DFT results

formula  space group  system  method  remark  result
silver bismuth fluoride AgBiF4  P4/mmm, tetragonal  -  PET-MAD-S 1.6 (machine-learned potential)  -  formation energy -2.15 eV/atom
Cs2HfCl4Br2(110) slab  C2/m, monoclinic  12.7 Å thick film  TM  -  electron affinity 2.18 eV
strontium zirconium iron oxide Sr3ZrFe2O9  P-3m1, trigonal  -  r2SCAN+rVV10  -  density of states within about 0.4 eV of the Fermi level 0.083 states/eV per atom; spin polarisation near the Fermi level 70.56 %; largest spin moment on one atom 3.360 μB
tungsten arsenide WAs2  C2/m, monoclinic  Mn atom occupying a W lattice site, 1/12 substitution  PBEsol  -  substitution energy -0.04 eV
ordered Hf0.25Zr0.25Ti0.5N  P4/mmm, tetragonal  Mo atom occupying a Ti lattice site, 1/8 substitution  vdW-DF-C09  -  density of states within about 0.4 eV of the Fermi level 0.447 states/eV per atom
strontium lanthanum aluminum oxide SrLa2AlO  P4/mmm, tetragonal  neutral La self-interstitial, 30 atoms per supercell  r2SCAN  -  largest shift of a host atom 1.007 Å
Cd3Zn2SSe4  Cm  neutral Cd vacancy (next to 3 S and 1 Se), 30-atom cell, from the pure elements  r2SCAN  -  formation energy 4.14 eV
SrCuMnTe3  P21/m  (001) surface, 9.0 Å film  PBEsol  -  surface energy 0.27 J/m2
CuNiIrS4  Imma  neutral Ni-on-Ir antisite, 28-atom cell, from the pure elements  r2SCAN  doubtful: it includes the strain energy of another functional's geometry  formation energy 0.20 eV
Ir2Co4Pt intermetallic  Imm2, orthorhombic  (100) facet, 5.2 Å thick film  PBEsol  -  mean distance to the nearest neighbour 2.442 Å; distance between the film's outermost nuclei 3.837 Å; shortest distance between two atoms 2.374 Å
hexagonal LiO  P63/mmc  Sc substituting for Li (site 1 of 2), 1 in 16  PBEsol  -  net spin moment of the cell 2 μB; largest spin moment on one atom 0.517 μB
RhGaO4  I41md  (110) surface, 11.2 Å film  PBEsol  -  surface energy 1.38 J/m2